First-principles data

bare Al(111) surface, surface Al atom (bonded to 6 Al, and to N of the adsorbate; 0.9 Å above the adsorbate-free surface's top heavy atom) beside intact adsorbed HfCp(NMe2)3, coverage = 0.91/nm2 / RPBE ΔSCF on r2SCAN+rVV10 geometries (remark: its lab check passed, but had no case like this) / Al 2p3/2 BE (vs. EF, one-point calibration to experiment): 73.11 eV / binding energy offset of the aluminum 2p3/2 photoemission peak from the substrate's own peak: 0.47 eV
Al₂O₃(1-102) (α phase, hydroxylated, terminal OH: 4.1 nm⁻², bridging OH: 4.1 nm⁻²), surface Al atom (bonded to 5 O, and to S of the adsorbate; 1.6 Å below the adsorbate-free surface's top heavy atom) beside reacted H2S (split into SH (on Al) and H (on O)), coverage = 0.82/nm2 / HSE06 ΔSCF on r2SCAN+rVV10 geometries (remark: its lab check passed, but had no case like this; its calibration, in a metal, may not carry over; other products may be lower) / BE(Al 2p3/2) relative to E_vac of the surface prior to adsorption (single-line experimental calibration): 79.12 eV